We ran DFT-r2SCAN on Co7Al (Fm-3m) and found that its bulk modulus is 193 GPa.
We ran DFT-PBEsol on CuInSn6 (R-3) and found that its bulk modulus is 51 GPa.